DFT results

According to PET-OMat-S (machine-learned potential), NbW [#65] ([010] axis strained uniaxially by -0.75%) has a lowest optical-branch frequency at the BZ center (negative for an imaginary mode) of 149.7 cm-1. At the GGA-PBE level, a nanosheet of NbSSe (strained +3% along both in-plane axes) shows a lowest optical-branch frequency at the BZ center (negative for an imaginary mode) of 137.1 cm-1. At the Stillinger-Weber (force field) level, sphalerite zinc(II) selenide (ε_biax = -3% in the (001) plane) shows a lowest optical-branch frequency at the BZ center (negative for an imaginary mode) of 339.3 cm-1. According to GGA-PBE, BaSrCdAs2 [#156] has a lowest optical-branch frequency at the BZ center (negative for an imaginary mode) of 48.03 cm-1. According to PET-MAD-S 1.6 (machine-learned potential), Rb4PCl [#187] has a lowest optical-branch frequency at the BZ center (negative for an imaginary mode) of 32.69 cm-1. At the PET-MAD-S 1.6+D3(BJ) (machine-learned potential) level, In3Al4P5As2 [#8] shows a lowest optical-branch frequency at the BZ center (negative for an imaginary mode) of 52.40 cm-1. At the SevenNet-l3i5 (machine-learned potential) level, cadmium orthosilicate [#55] shows a lowest optical-branch frequency at the BZ center (negative for an imaginary mode) of 78.43 cm-1. At the MACE-MPA-0 (machine-learned potential) level, Ta3Nb4C7 [#12] shows a lowest optical-branch frequency at the BZ center (negative for an imaginary mode) of 89.91 cm-1. At the GGA-PBEsol level, wurtzite GeC [P63mc] (at 4.5 GPa) shows a lowest optical-branch frequency at the BZ center (negative for an imaginary mode) of 150.4 cm-1, a mean electronic dielectric constant ε_∞ of 7.819, a directionally averaged long-wavelength refractive index of 2.796 and a birefringence n_∥ − n_⊥ relative to the optic axis of 0.059. At the PET-OMat-S (machine-learned potential) level, a nanosheet of ZrSnSe4 (strained +2.4% along both in-plane axes) shows a lowest optical-branch frequency at the BZ center (negative for an imaginary mode) of 13.43 cm-1. According to bond-order (force field), zinc telluride [#181] (remark: doubtful: it relaxed to a cell whose proportions differ from the given one's by over 8%) has a lowest optical-branch frequency at the BZ center (negative for an imaginary mode) of 35.67 cm-1. At the MACE-MPA-0 (machine-learned potential) level, ordered Cd0.5Hg0.5BeS2 [#156] shows a lowest optical-branch frequency at the BZ center (negative for an imaginary mode) of 34.18 cm-1. According to PET-MAD-S 1.6 (machine-learned potential), TaMo [#65] has a lowest optical-branch frequency at the BZ center (negative for an imaginary mode) of 142.8 cm-1. At the MACE-MPA-0 (machine-learned potential) level, Sc2In3AlN6 [#8] shows a lowest optical-branch frequency at the BZ center (negative for an imaginary mode) of 88.21 cm-1. According to PET-OMat-S (machine-learned potential), ordered Zn1.5Mg1.5N2 [#10] has a lowest optical-branch frequency at the BZ center (negative for an imaginary mode) of 29.66 cm-1. According to GGA-PBEsol, BaLuO2I [#63] has a lowest optical-branch frequency at the BZ center (negative for an imaginary mode) of 31.79 cm-1, a mean electronic dielectric constant ε_∞ of 4.326 and a directionally averaged long-wavelength refractive index of 2.080. According to PBE+D3(BJ), ordered W0.5Mo0.5S2 [#187] ([11-20] axis strained by +2.4%, remaining dimensions unchanged) has a lowest optical-branch frequency at the BZ center (negative for an imaginary mode) of 30.69 cm-1, a mean electronic dielectric constant ε_∞ of 12.26 and a directionally averaged long-wavelength refractive index of 3.502. According to PET-MAD-S 1.6 (machine-learned potential), Zr2CN [#123] has a lowest optical-branch frequency at the BZ center (negative for an imaginary mode) of 189.6 cm-1. According to GGA-PBEsol, ordered AlP0.5As0.5 [#160] has a lowest optical-branch frequency at the BZ center (negative for an imaginary mode) of 85.15 cm-1. According to PBE+D3(BJ), ReSSe [#164] has a lowest optical-branch frequency at the BZ center (negative for an imaginary mode) of 24.64 cm-1. At the GGA-PBEsol level, CoPdAgIn [#216] (at 4 GPa) shows a lowest optical-branch frequency at the BZ center (negative for an imaginary mode) of 126.6 cm-1. According to rigid-ion Morse (force field), ordered Sn0.5Si0.5O2 [#65] (ε_biax = +2.4% in the (010) plane) has a lowest optical-branch frequency at the BZ center (negative for an imaginary mode) of -261.3 cm-1. According to PET-OMat-S (machine-learned potential), t-zirconium oxide has a lowest optical-branch frequency at the BZ center (negative for an imaginary mode) of 92.17 cm-1. At the GGA-PBEsol level, ThNi4Al8 [#139] shows a lowest optical-branch frequency at the BZ center (negative for an imaginary mode) of 94.31 cm-1. According to PW91, AuPd3 [#221] (fixed AuCu3 cell) has a lowest optical-branch frequency at the BZ center (negative for an imaginary mode) of 172.2 cm-1. According to MEAM (force field), Mn3Co2Ni7 [#10] has a lowest optical-branch frequency at the BZ center (negative for an imaginary mode) of 107.9 cm-1. At the GGA-PBEsol level, ordered In0.5Ga0.5P0.5As0.5 [#160] (ε_biax = +1% in the (0001) plane) shows a lowest optical-branch frequency at the BZ center (negative for an imaginary mode) of 53.32 cm-1. At the SevenNet-0 (machine-learned potential) level, lithium scandium tetrafluoride [#166] (fixed LiGaF4 cell) shows a lowest optical-branch frequency at the BZ center (negative for an imaginary mode) of 44.90 cm-1. At the AM05 level, Ni3Si [Pm-3m] (+2% biaxial strain in the (001) plane) shows a lowest optical-branch frequency at the BZ center (negative for an imaginary mode) of 190.4 cm-1. At the GGA-PBEsol level, ordered Ge0.75Si0.25 [#115] (under +1.5% shear between [100] and [001]) shows a lowest optical-branch frequency at the BZ center (negative for an imaginary mode) of 81.33 cm-1. At the r2SCAN meta-GGA level, alpha-GeTe [R3m] (at 3 GPa) shows a lowest optical-branch frequency at the BZ center (negative for an imaginary mode) of 91.83 cm-1. At the rigid-ion Morse (force field) level, BaAl2SnO6 [P4/mmm] shows a lowest optical-branch frequency at the BZ center (negative for an imaginary mode) of -140.9 cm-1.